r2SCAN+rVV10 predicts that a free-standing (011) slab of polar orthorhombic (Pca21) Hf0.5Zr0.5O2 with 8 cation layers ([001] polar axis, Hf and Zr on alternating atomic planes, H2O adsorbed on both surfaces at 4 per 37 Å² each) (remark: not checked against measurements) has a mean nearest-neighbor cation–anion distance in cation layer 1 from the polarization's positive face of 2.122 angstrom, a mean nearest-neighbor cation–anion distance in cation layer 2 from the polarization's positive face of 2.138 angstrom, a mean nearest-neighbor cation–anion distance in cation layer 3 from the polarization's positive face of 2.127 angstrom, a mean nearest-neighbor cation–anion distance in cation layer 4 from the polarization's positive face of 2.128 angstrom, a mean nearest-neighbor cation–anion distance in cation layer 5 from the polarization's positive face of 2.121 angstrom and a mean nearest-neighbor cation–anion distance in cation layer 6 from the polarization's positive face of 2.132 angstrom.
r2SCAN+rVV10 gives a free-standing (101) slab of polar orthorhombic (Pca21) ZrO2 with 4 cation layers (polar c axis, 37 Å² surface cell with 3 H2O adsorbed per face and 1 H⁺ moved from the P+ face to the P− face) (remark: not checked against measurements) a mean nearest-neighbor cation–anion distance in cation layer 1 from the polarization's positive face of 2.112 angstrom, a mean nearest-neighbor cation–anion distance in cation layer 2 from the polarization's positive face of 2.178 angstrom, a mean nearest-neighbor cation–anion distance in cation layer 3 from the polarization's positive face of 2.153 angstrom and a mean nearest-neighbor cation–anion distance in cation layer 4 from the polarization's positive face of 2.150 angstrom.
r2SCAN+rVV10 predicts that an isolated slab with 8 metal-atom layers built from bulk Fm-3m HfO2 in the (111) orientation (adsorbate-free, no symmetry breaking allowed) (remark: not checked against measurements; keeps its phase only while its symmetry is held) has an average nearest-neighbour bond length in cation plane 1 counted inwards from the surface (mean of upper and lower faces) of 2.182 angstrom, an average nearest-neighbour bond length in cation plane 2 counted inwards from the surface (mean of upper and lower faces) of 2.179 angstrom, an average nearest-neighbour bond length in cation plane 3 counted inwards from the surface (mean of upper and lower faces) of 2.184 angstrom and an average nearest-neighbour bond length in cation plane 4 counted inwards from the surface (mean of upper and lower faces) of 2.183 angstrom.